Simulation summary

amorphous Ta₂O₅ with 4.7 OH per 100 Å² of surface, HfCl4 adsorbed on a full inhibitor layer of acetic acid (bound by AcOH + OH* → C2H3O2* + H2O; 3.9 per nm²), less one molecule per cell,, supercell area of 1.27 nm² by r2SCAN+rVV10 (remark: one patch of a glass that a learned potential made; the slab has a lower form) → closest approach of the molecule's Hf to any inhibitor O atom 2.11 Å, height of the precursor Hf atom above the topmost heavy atom of the undisturbed layer -1.4 Å, sum of the Bader net atomic charges over the adsorbed molecule -0.11 e
clean (100) surface of TiN, reaction [C2H3O2]* + WCl5 → Cl* + [C2H3O2]WCl4* at a full inhibitor layer of acetic acid (bound by AcOH → C2H3O2* + ½ H2; 5.6 per nm²), supercell area of 1.78 nm² by rev-vdW-DF2//r2SCAN+rVV10 (remark: not checked against measurements; an unconfirmed saddle; the adsorbed precursor is ionized, so this holds only at about one per cell) → activation energy from the adsorbed state 0.95 eV
4H-SiC, H-B pair (Hᵢ–B_Si), 4H polytype, charge -1, spin 1/2, on the hexagonal site of Si, about C3v symmetry, nucleus: C with 4 Si at 1.88 to 1.89 Å, 3.55 Å from the atom with the most spin, mean of 3 alike by DD-PBE0 on HSE06 geometries → ¹³C Fermi contact term a 18.9 MHz, axial component b of the carbon-13 hyperfine tensor (A∥ = a + 2b) 0.22 MHz, net spin within the atom's Voronoi cell 0.003 electrons
LaAuBi₂ (P4/nmm, No. 129), structure optimized with r2SCAN by DFT-PBEsol (remark: without dispersion, so weakly bound layers or chains may lie too far apart) → Fermi velocity averaged over the Fermi surface 8.04 ×10⁵ m/s
CH₃CHNCH₃* on Al-terminated RuAl(100) by rev-vdW-DF2 (remark: this method missed its lab check on binding energies) → harmonic Gibbs free energy of adsorption at 10 Pa and 200 °C -0.06 eV, harmonic Gibbs free energy of adsorption at 10 Pa and 300 °C 0.22 eV, harmonic Gibbs free energy of adsorption at 10 Pa and 400 °C 0.50 eV
(001)-oriented LaNiO₃/P4mm-BaTiO₃/LaNiO₃ heterostructure with LaO-terminated electrodes under short-circuit boundary conditions, 17 cation planes thick, ending in TiO2, cubic perovskite LaNiO3 strained to fit the film, abrupt single-domain model, at the interface that the polarization points toward by r2SCAN+rVV10 (remark: not checked against measurements) → interfacial Ti–O contact density (Ti in the film, O in the electrode) 6.4 per nm², shortest distance from a film titanium atom to an electrode oxygen atom 1.83 Å, average Ti(film)–O(electrode) bond length 1.83 Å, interfacial O–La contact density (O in the film, La in the electrode) 25.4 per nm², shortest distance from a film oxygen atom to an electrode lanthanum atom 2.87 Å, average O(film)–La(electrode) bond length 2.87 Å
single He atom on a freestanding h-BN monolayer with one B vacancy, permeation TS by r2SCAN+rVV10 → highest harmonic vibrational frequency of the guest (sheet fixed) 696 1/cm, wavenumber of the guest's 2nd highest vibration in the harmonic approximation (sheet immobilised) 583 1/cm, imaginary frequency ν_i of the reaction-coordinate mode (fixed membrane) 298 1/cm
Cl atom transfer from adsorbed SiH₂Cl₂ to the Si-terminated CoSi₂(111) surface, leaving SiH₂Cl* by r2SCAN+rVV10//rev-vdW-DF2 (remark: the same calculation in rev-vdW-DF2 missed its lab check) → activation energy from the adsorbed reactant 0.86 eV, E_a,app (from the gas-phase reactant) 0.49 eV
PH₃/Cl/Si₀.₅Ge₀.₅(100)-(2×1) with 1 ML Cl, i.e. one Cl per surface dimer atom, non-dissociative adsorption, θ = 0.82 nm⁻² by HSE06-D3//r2SCAN+rVV10 (remark: not checked against measurements; one random arrangement of the alloy) → binding energy to the surface (negative if bound) -0.19 eV
hydroxylated monoclinic HfO2(-111), with 2.3 terminal OH and 2.3 bridging OH per nm², band of the Zn-C stretch of CH2 bonded to C and Zn (one mode per cell) at the reacting site after the step O-H* + ZnEt2 → O-ZnEt* + C2H6, 1.3 nm² cell by rev-vdW-DF2 (remark: such values missed their lab check in r2SCAN+rVV10; the product may have lower forms) → ν̃_harm 531 1/cm
protolytic elimination of HF from ZrF₄ + N₂H₄ to form Zr(NH₂NH)F₃ in the gas phase by ωB97M-V//ωB97X-D3(BJ) → Eckart tunneling coefficient of the highest-lying transition state at 100 °C 1, Eckart tunneling coefficient of the highest-lying transition state at 200 °C 1, Eckart tunneling coefficient of the highest-lying transition state at 300 °C 1, Eckart tunneling coefficient of the highest-lying transition state at 400 °C 1
β-Si₃N₄ (P6₃/m, No. 176), substitutional C on the Si site (C_Si), charge +1, Cs symmetry, local vibrational mode: the highest of 2, mainly a stretch of N-C by PBEsol at r2SCAN's lattice → ν_harm 1264 1/cm
gas-phase oxidative addition CoCp(CO) + HCl → CoHCpCl(CO) by ωB97X-D3(BJ) → Hirshfeld charge of Co in the first reactant 0.15 e, reacting Cl-H bond distance in reactant 2 1.28 Å, Cl-H Mayer BO (reacting bond, reactant 2) 0.99, Hirshfeld charge of the chlorine atom in the second reactant -0.13 e
aqueous cleavage of the Si-N bond of SiCl(OH)2-NHSiH3 (a cluster model of nitride with leftover Cl) by water, microsolvated by 3 additional waters, in pure water, associative channel by r2SCAN-D4/SMD//B3LYP-D4 (remark: this method missed its lab check; the change with temperature is unreliable; ωB97M-V's Si-N barriers are far below those from measured etch rates) → log10 of the Eyring rate constant per bond (s⁻¹) in pure water at 80 °C 4.3, log10 of the Eyring rate constant per bond (s⁻¹) in pure water at 160 °C 4.1
the gas-phase dissociative ionization e⁻ + TaCl4(OPh) → TaCl4⁺ + OPh + 2 e⁻ by B2GP-PLYP-D3(BJ)//ωB97X-D3(BJ) (remark: not checked against measurements; spin-contaminated) → thermochemical threshold at 0 K 10.71 eV
reaction of NH₂OH, via its O atom, with the HfO₂ cluster model Hf(OH)₃-OHf(OH)₃ that breaks the Hf–O bond in aqueous solution, explicit solvation by 3 further H2O, 1 mol dm⁻³ etchant, mechanism in which the metal first coordinates the new ligand by ωB97M-V/C-PCM//B3LYP-D4 (remark: this method missed its lab check; includes the metal's uptake of water; the metal may hold too few waters; forms with a further bridge, which can be much lower, were left out) → ΔG of the product complex vs. separated reactants (25 °C) -103.9 kJ/mol